ScSbSe3 (space group P21/m), (001) slab, Se termination above Se and Sb by r2SCAN+rVV10 → cleavage energy per unit area 17.2 meV/Å^2, direction-averaged surface stress (tensile positive) 0.0 N/m
wollastonite (CaSiO3) (space group P-1), N on O's site, site 2i at 0.27 0.32 0.28, in the growth that favours it most by r2SCAN with HSE06 band edges → formation energy with the Fermi level at midgap 1.69 eV
HfZr3O8 (space group P1), Al_Zr, 1a site at (0.53, 1.0, 0.5) by r2SCAN with HSE06 band edges (remark: further charges may be stable) → charge-state transition level (-1/+1) referenced to the VBM 1.23 eV, charge-state transition level (-1/+1) under the CBM 4.31 eV
Mg3ZnO4 (space group P-43m), self-localized hole by r²SCAN → energy gain upon self-trapping 0.42 eV, level position above the VBM 1.01 eV, lattice deformation energy 0.59 eV, hopping activation energy Ea 0.12 eV